MgMnMo2N4 (P-3m1) by DFT-PBEsol → formation energy from the elements -0.73 eV per atom
In2AlAs3 (I-4m2) by DFT-PBEsol → formation energy from the elements -0.27 eV per atom
FeB-type HfSi (Pnma) by DFT-PBE → formation energy from the elements -0.84 eV per atom [lab value: formation enthalpy -142 kJ/mol (298 K)]
HfPtS4 (P2/m), isolated sheet, 1 layer by PBE+D3(BJ) → formation energy from the elements -0.89 eV per atom
BiSbSeTe2, isolated sheet by SevenNet-l3i5 (machine-learned potential) → formation energy from the elements -0.25 eV per atom
ZrPtS2Te2 (Pm), sheet, 1 layer by DFT-PBE (remark: doubtful: it includes the strain energy of another functional's geometry) → formation energy from the elements -0.71 eV per atom
ordered Ta2Mo0.5W0.5CN2 (Cm) by DFT (LDA) (remark: doubtful: it includes the strain energy of another functional's geometry) → formation energy from the elements -1.10 eV per atom
ordered Ba0.5Ca0.5WO4 (I-4) by DFT-PBEsol → formation energy from the elements -2.67 eV per atom
Na3BSe2S (Cc) by DFT (r2SCAN) → formation energy from the elements -1.03 eV per atom
lead monoxide (Pmn2_1) by vdW-DF2 → formation energy from the elements -1.30 eV per atom [lab value: PbO (β (yellow)): formation enthalpy -51.94 kcal/mol (298 K)]
Ge2ScGaTe5 (P3m1) by DFT (LDA) → formation energy from the elements -0.42 eV per atom
GaVC2 (P6_3mc) by PET-MAD-S 1.6 (machine-learned potential) → formation energy from the elements 0.27 eV per atom
Mg3Zn3S2Se3Te (Pm) by DFT-PBEsol → formation energy from the elements -0.90 eV per atom
HfSnS2Se2 (P2/m) by DFT (LDA) (remark: doubtful: it includes the strain energy of another functional's geometry) → formation energy from the elements -0.91 eV per atom
HfSnSi2O8 (Fmm2) by DFT (r2SCAN) → formation energy from the elements -2.71 eV per atom
HfTiCl8 (P-1) by DFT (LDA) (remark: doubtful: it includes the strain energy of another functional's geometry) → formation energy from the elements -1.91 eV per atom
ordered Cs0.5K0.5Br (R-3m) by DFT-PBE → formation energy from the elements -1.86 eV per atom
ordered Al0.75Ga0.25Te (I-42m) by DFT-PBEsol → formation energy from the elements -0.11 eV per atom
ZrTa5C6 (P-3m1) by LAK → formation energy from the elements -0.73 eV per atom
Hg3ZnSe2S2 (Pm) by DFT-PBEsol → formation energy from the elements -0.30 eV per atom
ordered Sn1.5Ge0.5SiN4 (Pm) by revPBE (remark: doubtful: it includes the strain energy of another functional's geometry) → formation energy from the elements 0.07 eV per atom
TaAsO5 (P4/nmm) by DFT-PBEsol (remark: doubtful: it includes the strain energy of another functional's geometry) → formation energy from the elements -2.01 eV per atom
Cd4Se2STe (Pm) by DFT-PBEsol → formation energy from the elements -0.52 eV per atom
hexagonal rubidium antimonide by PW91 (remark: doubtful: it includes the strain energy of another functional's geometry) → formation energy from the elements -0.51 eV per atom